DFT results

B/P co-doped amorphous silica (3 B and 2 P per 14 Si, Si28B6P4O75 supercell), reaction B-O + HBr → B-Br + H-O of one molecule with one B-O bond, at one 1.37 Å bond picked for a low transition state, with the attacked B bonded to 3 O, and the leaving O to 1 B and 1 Si at an angle of 118° to the bond; r2SCAN on r2SCAN+rVV10 geometries (remark: barely checked against measurements; the glass is a bond-switching model; probably about 0.2 eV too low, to judge by coupled cluster on molecules; the attacked bond doesn't fully break); transition-state energy (relative to the free gas and the empty glass): 0.96 eV; activation barrier (from the molecule's lowest state beside the bond): 1.07 eV
the reaction MoH2Cp2* → MoH2(cyclo[CCHCHCHCH])(Cp)* + H* on Mo(111); harmonic transition-state theory on optB88-vdW//rev-vdW-DF2 (remark: the same calculation in rev-vdW-DF2 missed its lab check on barriers; an adsorbate's ring lies on the surface, and has nearly left its metal; it probably has a faster way to split; only an estimate, as no saddle converged; further bonds break past the saddle); log10 of the forward rate constant in s⁻¹ (200 °C): 1.4; log10 of the forward rate constant in s⁻¹ (300 °C): 3.5; log10 of the forward rate constant in s⁻¹ (400 °C): 5.0; log10 of the backward rate constant in s⁻¹ (300 °C, per site at unit coverages): -0.7
gas-phase protolysis Mo(CH2CHCH2)Cp(CO)2 + HN(CH3)2 → Mo(N(CH3)2)Cp(CO)2 + CH3CHCH2; ωB97M-V//ωB97X-D3(BJ) (remark: this method missed its lab check on activation energies); activation enthalpy at 298 K (from separated reactants, singlet path): 109.1 kJ/mol
pristine Ir(111) slab, band of the skeletal bend at N bonded to two C, Hf and Ir (mixed with the Hf-N stretch of N bonded to two C, Hf and Ir; the higher in wavenumber of 2 such; one mode per cell) at the reacting site after the step Hf(NMe2)4 → Hf(NMe2)3* + NMe2*, 1.0 nm² cell; rev-vdW-DF2 (remark: such values missed their lab check in r2SCAN+rVV10; the product may have lower forms); harmonic wavenumber: 525 cm-1
cubic InAl3P4 (space group P-43m), H on the P site (H_P), an ordered alloy; DD-RSH-CAM (remark: a charge may not be stable); transition level above valence band (0/-1): 2.19 eV; transition level below conduction band (0/-1): 0.36 eV; transition level above valence band (-1/-2): 2.37 eV; transition level below conduction band (-1/-2): 0.17 eV
hexagonal TaSi2 (tantalum disilicide) (space group P6222), Cd on the Ta site (Cd_Ta); r²SCAN (remark: not checked against measurements); solution energy (against bulk Cd and bulk Ta): 4.76 eV
Ge(100)-(2×1), with one H on each dimer atom, reaction Ge-H* + AlMe3 → Ge-Me* + AlHMe2 (ligand's swap with surface hydrogen), 1.28 nm² cell; transition-state theory on ωB97M-V//r2SCAN+rVV10 (remark: not checked against measurements); log10 of the rate of crossing the barrier in s⁻¹ (from the gas at 1 Torr, per free site, 100 °C): -10.2; log10 of the rate of crossing the barrier in s⁻¹ (from the gas at 1 Torr, per free site, 200 °C): -8.2; log10 of the rate of crossing the barrier in s⁻¹ (from the gas at 1 Torr, per free site, 300 °C): -6.9; log10 of the rate of crossing the barrier in s⁻¹ (from the gas at 1 Torr, per free site, 400 °C): -6.0; log10 of the rate constant of crossing the barrier in s⁻¹ (from the adsorbed state, 100 °C): -5.1; log10 of the rate constant of crossing the barrier in s⁻¹ (from the adsorbed state, 200 °C): -1.5
amorphous In-Ga-O with In:Ga = 1:5, O atom (bonded to 1 In and 2 Ga; 3.27 Å from the defect) at an O vacancy holding one H (charge -1; as H on metal; the missing O was bonded to 1 In and 2 Ga; nearest metals In at 1.8 Å, Ga at 2.0 Å, Ga at 2.2 Å, Ga at 3.3 Å and Ga at 3.5 Å); HSE06 on r2SCAN geometries (remark: such values missed their lab check; a learned potential made the glass; metals trap two of the electrons, and in HSE06 such forms are almost never as stable as charge +1); quadrupole coupling C_Q of ¹⁷O: -2.90 MHz